We ran LDA on the (11-20) surface of MgZnSe2 (P3m1) (4.1 Å film) and found that its conduction band minimum below the vacuum level is 3.5 eV.
We ran r2SCAN on a (10-10) slab of β-KBiS2 (3.6 Å film) and found that its conduction band minimum below the vacuum level is 3.9 eV.
When a thin (110)-oriented layer of InAs (about 9 Å thick) is calculated with r2SCAN, the conduction band minimum below the vacuum level is 4.0 eV.
We ran PBEsol on a (001) slab of monoclinic GaAlO3 (11.1 Å film) and found that its conduction band minimum below the vacuum level is 4.8 eV.
We ran r2SCAN on a (010) slab of CuGaSSe (Cc) (7.8 Å film) and found that its conduction band minimum below the vacuum level is 4.0 eV.
When a (11-20) slab of In3GaAlP5 (R3m) (4.0 Å film) is calculated with PBEsol, the conduction band minimum below the vacuum level is 3.7 eV.
When a (11-20) slab of Cd2ZnTe3 (P3m1) (6.9 Å film) is calculated with rev-vdW-DF2, the conduction band minimum below the vacuum level is 4.1 eV.
When a (010) slab of Bi3SbS2Te4 (Cm) (4.2 Å film) is calculated with LDA, the conduction band minimum below the vacuum level is 3.8 eV.